Calculated properties

crystal, symmetry, theory, reflectance at 450 nm [%], reflectance at 550 nm [%], reflectance at 633 nm [%], reflectance at 650 nm [%]
ScMg2Ir2, "Cmmm, orthorhombic", r2SCAN, 46, 58, 64, 64
Ca2Rh3PdAs4, "P-4m2, tetragonal", r2SCAN, 38, 46, 52, 56